Calculated properties

Compound & Symmetry & System & Theory & Remark & Result \\
\hline
TaN & P$\bar{6}$2m, hexagonal & ε phase, shear on (01$\bar{1}$0) toward [2$\bar{1}$$\bar{1}$0] with the other five stress components relaxed & r2SCAN & - & ρv² of the slowest elastic wave under 24.5% shear strain 18.9 GPa \\
PtAl$_2$ & Fm$\bar{3}$m, cubic & fluorite structure, (001)[100] shear, other stress components relaxed & r2SCAN & past the first instability in r2SCAN & ρv² of the slowest elastic wave under 8.8% shear strain 11.0 GPa \\
TaAl3 & I4/mmm & D022 structure, in biaxial tension in (001), equal strains in the plane, free along its normal & r2SCAN & - & smallest elastic wave modulus when biaxially strained by 12% 32.6 GPa \\
AlAs & F$\bar{4}$3m, cubic & relaxed [100] tensile loading at a fixed hydrostatic pressure of 4 GPa, with the pressurized crystal as the stress and strain reference & r2SCAN & - & minimum eigenvalue of the acoustic tensor at 20% tensile strain 4.3 GPa; minimum eigenvalue of the acoustic tensor at 25% tensile strain 0.4 GPa \\